Computed values

VBO4 [I-4], electrons by r2SCAN + spin-orbit coupling (remark: The electrons are so heavy that they may hop rather than move in bands, which the calculation assumes) -> 900 K Seebeck coefficient when doped to 1e+18 carriers per cubic centimeter -871 μV/K, 900 K Seebeck coefficient when doped to 1e+19 carriers per cubic centimeter -672 μV/K, 900 K Seebeck coefficient when doped to 1e+20 carriers per cubic centimeter -474 μV/K, 900 K Seebeck coefficient when doped to 1e+21 carriers per cubic centimeter -274 μV/K
CdZn3O4 [Pmn21], electrons by r2SCAN + spin-orbit coupling (remark: The undoped crystal's own electrons and holes change the coefficient by 10 μV/K or more up to 10¹⁸ per cm³ at 900 K, and the second set's often at heavier doping and lower temperature too. Those values hang on the gap, and on giving electrons and holes the same relaxation time. r2SCAN usually makes a gap too narrow. HSE06 gives these bands a gap of 1.98 eV) -> 900 K Seebeck coefficient when doped to 1e+18 carriers per cubic centimeter -371 μV/K, 900 K Seebeck coefficient when doped to 1e+19 carriers per cubic centimeter -222 μV/K, 900 K Seebeck coefficient when doped to 1e+20 carriers per cubic centimeter -85 μV/K
Fe-Ga compound FeGa3 [P4_2/mnm], mobile holes (h⁺) by r2SCAN + spin-orbit coupling (remark: The undoped crystal's own electrons and holes change the coefficient by 10 μV/K or more up to 10¹⁹ per cm³ at 600 K and up to 10²⁰ at 900 K, and the second set's often at heavier doping and lower temperature too. Those values, of which some even have their sign reversed, hang on the gap, and on giving electrons and holes the same relaxation time. HSE06 gives these bands a gap of 0.94 eV) -> 900 K Seebeck coefficient when doped to 1e+18 carriers per cubic centimeter -40 μV/K, 900 K Seebeck coefficient when doped to 1e+19 carriers per cubic centimeter 42 μV/K, 900 K Seebeck coefficient when doped to 1e+20 carriers per cubic centimeter 329 μV/K, 900 K Seebeck coefficient when doped to 1e+21 carriers per cubic centimeter 198 μV/K
ZnGe(PO4)2 [C2/m], electron carriers by HSE06 + spin-orbit coupling -> 900 K Seebeck coefficient when doped to 1e+18 carriers per cubic centimeter -533 μV/K, 900 K Seebeck coefficient when doped to 1e+19 carriers per cubic centimeter -336 μV/K, 900 K Seebeck coefficient when doped to 1e+20 carriers per cubic centimeter -155 μV/K
KYHP3O10 [P-1], electron carriers by HSE06 + spin-orbit coupling -> 900 K Seebeck coefficient when doped to 1e+18 carriers per cubic centimeter -556 μV/K, 900 K Seebeck coefficient when doped to 1e+19 carriers per cubic centimeter -359 μV/K, 900 K Seebeck coefficient when doped to 1e+20 carriers per cubic centimeter -174 μV/K
K2Pb(OH)6 [R-3], mobile holes (h⁺) by r2SCAN + spin-orbit coupling -> 900 K Seebeck coefficient when doped to 1e+18 carriers per cubic centimeter 858 μV/K, 900 K Seebeck coefficient when doped to 1e+19 carriers per cubic centimeter 660 μV/K, 900 K Seebeck coefficient when doped to 1e+20 carriers per cubic centimeter 461 μV/K, 900 K Seebeck coefficient when doped to 1e+21 carriers per cubic centimeter 262 μV/K
Te3SeO8 [P-1], mobile holes (h⁺) by r2SCAN + spin-orbit coupling -> 900 K Seebeck coefficient when doped to 1e+18 carriers per cubic centimeter 766 μV/K, 900 K Seebeck coefficient when doped to 1e+19 carriers per cubic centimeter 568 μV/K, 900 K Seebeck coefficient when doped to 1e+20 carriers per cubic centimeter 369 μV/K, 900 K Seebeck coefficient when doped to 1e+21 carriers per cubic centimeter 172 μV/K
MgHgSe2 [Pmn21], electrons by HSE06 + spin-orbit coupling -> 900 K Seebeck coefficient when doped to 1e+18 carriers per cubic centimeter -391 μV/K, 900 K Seebeck coefficient when doped to 1e+19 carriers per cubic centimeter -204 μV/K, 900 K Seebeck coefficient when doped to 1e+20 carriers per cubic centimeter -72 μV/K
Ba3Si6O12N2 [P-3], holes by r2SCAN + spin-orbit coupling -> 900 K Seebeck coefficient when doped to 1e+18 carriers per cubic centimeter 785 μV/K, 900 K Seebeck coefficient when doped to 1e+19 carriers per cubic centimeter 587 μV/K, 900 K Seebeck coefficient when doped to 1e+20 carriers per cubic centimeter 389 μV/K, 900 K Seebeck coefficient when doped to 1e+21 carriers per cubic centimeter 189 μV/K
Ba2P7Cl [P2_1/m], mobile holes (h⁺) by HSE06 + spin-orbit coupling -> 900 K Seebeck coefficient when doped to 1e+18 carriers per cubic centimeter 677 μV/K, 900 K Seebeck coefficient when doped to 1e+19 carriers per cubic centimeter 479 μV/K, 900 K Seebeck coefficient when doped to 1e+20 carriers per cubic centimeter 283 μV/K, 900 K Seebeck coefficient when doped to 1e+21 carriers per cubic centimeter 94 μV/K
lanthanum scandium molybdenum oxide (LaScMoO6) [P312], mobile holes (h⁺) by r2SCAN + spin-orbit coupling -> 900 K Seebeck coefficient when doped to 1e+18 carriers per cubic centimeter 840 μV/K, 900 K Seebeck coefficient when doped to 1e+19 carriers per cubic centimeter 641 μV/K, 900 K Seebeck coefficient when doped to 1e+20 carriers per cubic centimeter 443 μV/K, 900 K Seebeck coefficient when doped to 1e+21 carriers per cubic centimeter 248 μV/K
GeNb3S6 [P6_3/mcm], electron carriers by HSE06 + spin-orbit coupling -> 900 K Seebeck coefficient when doped to 1e+18 carriers per cubic centimeter 31 μV/K, 900 K Seebeck coefficient when doped to 1e+19 carriers per cubic centimeter 31 μV/K, 900 K Seebeck coefficient when doped to 1e+20 carriers per cubic centimeter 32 μV/K, 900 K Seebeck coefficient when doped to 1e+21 carriers per cubic centimeter 39 μV/K
magnesium aluminum oxide (MgAl10O16) [R3m], mobile holes (h⁺) by HSE06 + spin-orbit coupling -> 900 K Seebeck coefficient when doped to 1e+18 carriers per cubic centimeter 812 μV/K, 900 K Seebeck coefficient when doped to 1e+19 carriers per cubic centimeter 613 μV/K, 900 K Seebeck coefficient when doped to 1e+20 carriers per cubic centimeter 415 μV/K, 900 K Seebeck coefficient when doped to 1e+21 carriers per cubic centimeter 215 μV/K
lithium ytterbium aluminum fluoride (LiYbAlF6) [P-31c], mobile holes (h⁺) by r2SCAN + spin-orbit coupling (remark: The undoped crystal's own electrons and holes change the coefficient by 10 μV/K or more up to 10²¹ per cm³ at 300 K, up to 10²¹ at 600 K and up to 10²¹ at 900 K, and the second set's often at heavier doping and lower temperature too. Those values, of which some even have their sign reversed, hang on the overlap, and on giving electrons and holes the same relaxation time. r2SCAN can close a real gap. HSE06 gives these bands a gap of 2.28 eV; The holes are so heavy that they may hop rather than move in bands, which the calculation assumes) -> 900 K Seebeck coefficient when doped to 1e+18 carriers per cubic centimeter -60 μV/K, 900 K Seebeck coefficient when doped to 1e+19 carriers per cubic centimeter -60 μV/K, 900 K Seebeck coefficient when doped to 1e+20 carriers per cubic centimeter -61 μV/K, 900 K Seebeck coefficient when doped to 1e+21 carriers per cubic centimeter -68 μV/K
barium strontium tin oxide (Ba3SrSn2O6) [P-3m1], electron carriers by HSE06 + spin-orbit coupling -> 900 K Seebeck coefficient when doped to 1e+18 carriers per cubic centimeter -680 μV/K, 900 K Seebeck coefficient when doped to 1e+19 carriers per cubic centimeter -482 μV/K, 900 K Seebeck coefficient when doped to 1e+20 carriers per cubic centimeter -291 μV/K, 900 K Seebeck coefficient when doped to 1e+21 carriers per cubic centimeter -140 μV/K
copper mercury aluminum selenide (CuHg2AlSe4) [I-4], electron carriers by r2SCAN + spin-orbit coupling (remark: The undoped crystal's own electrons and holes change the coefficient by 10 μV/K or more up to 10¹⁸ per cm³ at 600 K and up to 10¹⁹ at 900 K, and the second set's often at heavier doping and lower temperature too. Those values hang on the gap, and on giving electrons and holes the same relaxation time. r2SCAN usually makes a gap too narrow. HSE06 gives these bands a gap of 0.82 eV) -> 900 K Seebeck coefficient when doped to 1e+18 carriers per cubic centimeter -94 μV/K, 900 K Seebeck coefficient when doped to 1e+19 carriers per cubic centimeter -107 μV/K